A Zn atom (bonded to 4 O and 1 H; to 4 O without the defect; 2.10 Å from the defect) at interstitial H (charge -1; as H on metal; nearest metals In at 1.8 Å, Zn at 2.1 Å, In at 2.8 Å, Ga at 3.1 Å and Zn at 3.3 Å) in InGaZnO4 (amorphous, quench rate = 270 K/ps) was studied in DFT (r2SCAN) (remark: not checked against measurements; a learned potential made the glass; usually not the lowest form at this charge; includes a lasting rearrangement of the glass; without the cell's charged background, about 0.2 eV higher per unit of positive charge; with the core hole its sign may differ), where its ΔEB(Zn 1s, initial state) with respect to the pristine-film Zn average equals -0.62 eV and its Zn 1s binding energy shift in the initial-state approximation, relative to the same atom without the defect equals 0.00 eV.

An O atom (in C4H12NO3Si; bonded to 2 O) of the adsorbed product of the step O-SiMe2(NMe2)* + O3 → O-SiMe(NMe2)(CH2-OOOH)* (earlier: SiMe2(NMe2)2 binds at O-H and loses NMe2 as HNMe2) on hydroxylated α-cristobalite SiO2(101) (single silanols, 4.9 OH/nm²) (coverage 0.61 × 10¹⁴ cm⁻²) was studied in r2SCAN ΔSCF on r2SCAN+rVV10 geometries (remark: its lab check passed, but had no case like this; the product may have lower forms; less sure, as electrons probably drifted into a level that the hole pulls down), where its oxygen 1s ionisation energy referred to the adsorbate-free surface's vacuum level after calibration against a single measured line equals 540.26 eV, its O 1s binding energy shift relative to the substrate peak equals 2.29 eV and its final-state component of the O 1s CLS (referenced to the substrate line) equals -0.64 eV.

Within rev-vdW-DF2, the reaction Zn(C2H5)* + H* → Zn* + C2H6* on Ru(0001) precovered with 11.8 O per nm² (1.02 nm² cell) (remark: this method puts whole depositions too far uphill) is found to have an energy of reaction with all species adsorbed separately of 0.17 eV.